{"formula": "a shorted capacitor of wurtzite Al0.67Sc0.33N (0001) between Ru(0001) electrodes", "case": "8 cation planes thick, ordered alloy with zigzag chains of the rarer cation, hcp Ru strained to fit the film, abrupt single-domain model, with 2/3 N added for each outermost cation at its top interface, at the top electrode", "xc": "RPBE on r2SCAN+rVV10 geometries", "remark": "the same calculation in r2SCAN+rVV10 missed its lab check; includes any change in the interface's bonding", "ΔφBn on switching P from pointing toward the electrode to pointing away from it [eV]": 0.27}
{"formula": "reaction [Te(C₃H₂O₄)(OH)₅]⁻(aq) ⇌ [TeO(C₃H₂O₄)(OH)₄]²⁻(aq) + H⁺(aq)", "case": "ligand, in any protonation state: malonate", "xc": "DLPNO-CCSD(T)/CBS//B3LYP-D4 plus ωB97M-V/SMD solvation with no outer waters and a literature proton hydration energy", "remark": "the same calculation in ωB97M-V/SMD missed its lab check; the method's mean absolute error on like measurements is 4.4 log units", "−log₁₀ Ka (T = 25 °C)": 8.7}
{"formula": "non-crystalline Ga-Zn oxide of metal composition Ga:Zn = 2:1", "case": "O atom (bonded to 2 Ga and 2 Zn at 1.83 to 2.22 Å), pristine structure from quench run 3", "xc": "r2SCAN with semicore states", "remark": "such values missed their lab check; a learned potential made the glass; the sign means little, as η is near 1", "¹⁷O NMR quadrupolar coupling parameter C_Q [MHz]": -2.72}
{"formula": "A-lanthanum sesquioxide", "case": "zirconium substitutional on lanthanum neighboring a native oxygen interstitial, charge +2, spin 1/2, about C1 symmetry, nucleus: La with 7 O at 2.34 to 2.74 Å, 4.76 Å from the atom with the most spin", "xc": "HSE06 hybrid DFT", "remark": "the isotropic part lacks core polarization", "isotropic HFCC for lanthanum-139 [MHz]": 10.6, "¹³⁹La dipolar hyperfine term A_dip (A∥ = A_iso + 2A_dip) [MHz]": 3.55}
{"formula": "beta-gallium sesquioxide", "sg": "#12", "case": "aluminum substitutional on gallium neighboring a magnesium substitutional on gallium, charge 0, spin 1/2, on the Ga site with 6 O at a mean 2.00 Å and the Ga site with 6 O at a mean 2.00 Å, about C1 symmetry, nucleus: O with 2 Ga at 1.86 Å and 1 Al at 1.88 Å, 2.65 Å from the atom with the most spin", "xc": "r2SCAN on HSE06 geometries", "¹⁷O CQ [MHz]": 5.28, "spin density integrated over the atom's Voronoi cell [electrons]": 0.070}
{"formula": "β-Ga₂O₃ (space group C2/m) doped with 3.2×10²¹ cm⁻³ I (5.56% substitution on the O sublattice)", "case": "neutral dopants repeated periodically, site with 3 Ga neighbors of which 1 tetrahedral, r2SCAN lattice constants of the undoped host, SOC neglected", "xc": "r2SCAN meta-GGA", "remark": "the same calculation in HSE06 missed its lab check; the mass is rough, as the band is strongly mixed", "electron effective mass from the plasma frequency [mₑ]": 0.660, "bare plasma frequency ωp [eV]": 2.57}
{"formula": "amorphous In-Ga oxide (In:Ga = 2:1)", "case": "O atom (bonded to 4 In at 2.06 to 2.22 Å), defect-free, quenched sample 4", "xc": "LAK on r2SCAN geometries", "remark": "such values missed their lab check; a learned potential made the glass", "¹⁷O NMR quadrupolar coupling parameter C_Q [MHz]": 2.31}
{"formula": "alpha-Al2O3", "sg": "R-3c", "case": "Ag on Al's site, charge 0, spin 1, about C3 symmetry, nucleus: O with 4 Al at 1.84 to 2.00 Å, 4.2 Å from the atom with the most spin, mean of 3 alike", "xc": "DD-PBE0 on HSE06 geometries", "isotropic ¹⁷O HFCC [MHz]": -2.55, "anisotropic ¹⁷O hyperfine coupling constant b (A∥ = a + 2b) [MHz]": -1.03, "¹⁷O CQ [MHz]": 2.20, "spin density integrated over the atom's Voronoi cell [electrons]": 0.011}
{"formula": "wurtzite-type GaN with calcium substituted on 8.33% and hafnium on 8.33% of the cation sites", "case": "(0001)-oriented film at -2% epitaxial strain, biaxial, one Ga₄₀Ca₄Hf₄N₄₈ special quasirandom structure, uniform switching through the hexagonal layered (h-BN-type) phase", "xc": "r2SCAN meta-GGA", "remark": "the same calculation in r2SCAN+rVV10 missed its lab check; real films switch at far lower fields", "homogeneous-switching coercive field from the path's steepest slope, forward [MV/cm]": 43.3, "Ec,int from the path's maximum slope, backward direction [MV/cm]": 41.0}
{"formula": "unfunctionalized (101̄0) face of ZnO in the wurtzite structure", "case": "C atom (in C4H12NSi; bonded to 3 H and C; one of 2 alike) of the adsorbed product of the step SiH2(NEt2)2 → SiH2(NEt2)* + NEt2*, 0.75 nm⁻² coverage", "xc": "r2SCAN+rVV10", "remark": "the product may have lower forms", "C–H bond length [angstrom]": 1.09, "bond length d(C-C) [angstrom]": 1.52, "perpendicular height above the outermost heavy atom of the adsorbate-free substrate [angstrom]": 2.6}
{"formula": "diamond (Fd-3m) with N_C defects at a concentration of 5.5×10²¹ cm⁻³ (site fraction 3.12%)", "case": "ordered neutral dopants, r2SCAN lattice parameters of the pristine host, site symmetry 3m, spin-orbit coupling neglected", "xc": "HSE06 on r2SCAN geometries", "remark": "not checked against measurements", "theoretical energy gap of the pure host crystal [eV]": 5.296, "theoretical bandgap from the top of the filled bands to the bottom of the empty bands in the doped cell, on the sampled k-mesh [eV]": 1.716}
{"formula": "ordered Hf₀.₅Zr₀.₅O₂", "sg": "#7", "case": "aluminum substitutional on zirconium neighboring a nitrogen substitutional on oxygen, polar orthorhombic phase, Hf and Zr in alternate (001) planes, charge -1, spin 1/2, on the O site with 1 Hf and 2 Zr at a mean 2.11 Å, about C1 symmetry, nucleus: N with 1 Al at 1.97 Å, 1 Hf at 2.22 Å and 1 Zr at 2.25 Å, part of the defect and with the most spin", "xc": "r2SCAN on HSE06 geometries", "¹⁴N nuclear quadrupole coupling constant [MHz]": 5.62, "spin density integrated over the atom's Voronoi cell [electrons]": 0.859}
{"formula": "Al vacancy near the interface of SiO₂ deposited on the polar faces of Al₀.₂₅Ga₀.₇₅N", "case": "distance into Al₀.₂₅Ga₀.₇₅N from interface 1 of 3.1 Å, interface 1 being the metal-polar (0001) face of Al₀.₂₅Ga₀.₇₅N against SiO₂, neighbours 4 N", "xc": "r2SCAN meta-GGA", "remark": "one site in one model; the same calculation in HSE06 missed its lab check", "0/-1 CTL relative to the Al₀.₂₅Ga₀.₇₅N VBM [eV]": 0.79}
{"formula": "ZrSi₂ (zirconium disilicide)", "sg": "#63", "case": "gold diffusion by exchange with a vacancy, Zr-site substitution with a V_Zr partner, c < a < b setting", "xc": "PBEsol on r2SCAN geometries", "remark": "not checked against measurements", "solute–vacancy binding energy (positive = attractive) [eV]": 0.14}
{"formula": "amorphous InGaZnO4 of low density (5.53 g/cm³)", "case": "random O atom, defect-free", "xc": "LAK with a full core hole on r2SCAN geometries", "remark": "such values missed their lab check; a learned potential made the glass", "mean O K-edge absorption onset over 64 sites (cross-section threshold 0.25 Mb, 1 eV broadening, calibrated to the measured ZnO peak) [eV]": 531.95, "minimum O K-edge absorption onset over 64 sites (cross-section threshold 0.25 Mb, 1 eV broadening, calibrated to the measured ZnO peak) [eV]": 530.48, "highest O K-edge XAS onset energy among 64 sites (at a cross section of 0.25 Mb, broadened by 1 eV, aligned to the experimental ZnO peak) [eV]": 532.79, "1σ(E_onset) for O K-edge absorption over 64 sites [eV]": 0.45, "site-averaged oxygen K-edge X-ray absorption onset for the 5 atoms bound to 2 gallium and 1 zinc (taken at 0.25 Mb after 1 eV broadening and calibration to the experimental peak of ZnO) [eV]": 532.34, "site-averaged oxygen K-edge X-ray absorption onset for the 5 atoms bound to 1 gallium and 2 zinc (taken at 0.25 Mb after 1 eV broadening and calibration to the experimental peak of ZnO) [eV]": 532.10}
{"formula": "gas-phase ion-pair formation e⁻ + La(NH2)(OEt)2 → La(NH2)(OEt)⁺ + OEt⁻ + e⁻", "xc": "ωB97M-V//ωB97X-D3(BJ)", "remark": "not checked against measurements", "0 K thermochemical threshold energy [eV]": 7.84}
{"formula": "amorphous In₂O₃", "case": "In atom (bonded to 6 O at 2.01 to 2.48 Å), pristine structure from quench run 7", "xc": "r2SCAN with semicore states", "remark": "such values missed their lab check, which had only other elements; a learned potential made the glass", "nuclear quadrupole interaction constant C_Q(¹¹⁵In) [MHz]": -209}
{"formula": "ordered Mg₀.₁₂₅Zn₀.₈₇₅Se", "sg": "#216", "case": "antimony substitutional on zinc, ordered alloy, Wyckoff 4b, NN: 4 Se, d_avg = 2.47 Å, growth limit of lowest defect formation energy, Δμ(Sb) = 0 eV, Δμ(Zn) = -1.21 eV vs. elements", "xc": "r2SCAN with HSE06 band edges", "remark": "an unsure finite-size correction; not checked against measurements", "defect formation energy at the valence band maximum (q = +3) [eV]": -0.03}
{"formula": "F/Si₀.₅Ge₀.₅(100)-p(2×2) (buckled dimers) at 13.1 F nm⁻², from the clean surface", "case": "removal of one surface atom as GeF4(g), surface unit cell of 1.23 nm²", "xc": "r2SCAN+rVV10", "remark": "not checked against measurements; a rebuilt layer, which a real surface needn't reach; an upper bound; one random arrangement of the alloy", "ΔE_removal at the most favorable site found, with any ligands drawn from the surface [eV]": 6.12}
{"formula": "scandium-doped tetragonal HfO₂ (space group P42/nmc) with Sc on 6.25% of its cation sites and compensating vacancies on 1.56% of its O sites", "case": "0% biaxial strain relative to the polar phase's (111) plane, lowest-energy orientation for this phase, one Hf₃₀Sc₂O₆₃ SQS cell", "xc": "HSE06 on r2SCAN+rVV10 geometries", "remark": "not checked against measurements; the tetragonal cell is distorted, and is tetragonal only on average", "HOMO offset relative to the polar Pca2_1 film, with levels aligned at the anions [eV]": -0.08, "E_CBM − E_CBM(polar Pca21 film), aligned at the anions [eV]": 0.72}
{"formula": "cubic diamond (carbon)", "case": "interstitial nitrogen atom, charge-neutral, 1 unpaired spin", "xc": "HSE06 (partly with r2SCAN force constants) + T-matrix", "remark": "not checked against measurements; leaves out scattering by the defect's spin or reorientation; from a small supercell, whose images affect the defect strongly", "lowest resonant phonon-scattering frequency, sharp or broad, from the scattering phase shifts [THz]": 11}
{"formula": "SiO₂ on Si₀.₇₅Ge₀.₂₅(001) biaxially strained to the Si lattice constant", "case": "Si atom (bonded to 4 Si at 2.35 to 2.37 Å; 2.4 Å from the defect's centre; 2.0 Å into the Si0.75Ge0.25 from the interface) at a Si vacancy (charge -1; spin moment 1 μB; 3.4 Å into the Si0.75Ge0.25 from the interface) in a stack", "xc": "HSE06 hybrid DFT", "remark": "one small model of the interface; the alloy is an ordered stand-in; atoms move off their sites; a bond of the stack has broken; the defect has rebonded away from its first site", "Si IAO charge (ground state) [e]": -0.17}
{"formula": "hafnon (hafnium(IV) silicate)", "case": "aluminum substitutional on silicon neighboring a silicon-on-hafnium antisite defect, charge 0, spin 1/2, about C1 symmetry, nucleus: Al with 4 O at 1.73 to 1.87 Å, part of the defect, 1.87 Å from the atom with the most spin", "xc": "DD-PBE0 on HSE06 geometries", "remark": "a lower, rearranged state exists; the sign means little, as η is near 1", "²⁷Al CQ [MHz]": 7.88}
{"formula": "amorphous In-Zn oxide (In:Zn = 1:3)", "case": "O atom (bonded to 2 In and 2 Zn; 2.57 Å from the defect) at an O vacancy holding one H (charge -1; as H on metal; the missing O was bonded to 1 In and 3 Zn; nearest metals In at 1.7 Å, Zn at 1.9 Å, Zn at 2.0 Å, Zn at 2.2 Å and Zn at 3.1 Å)", "xc": "r2SCAN meta-GGA", "remark": "not checked against measurements; a learned potential made the glass; it may ionize in a larger cell; metals trap two of the electrons, and in HSE06 such forms are almost never as stable as charge +1; without the cell's charged background, about 0.2 eV higher per unit of positive charge; with the core hole its sign may differ", "initial-state O 1s core-level binding energy shift relative to the O average in the defect-free film [eV]": 0.11, "defect-induced initial-state shift in the O 1s binding energy of the same atom [eV]": -0.12}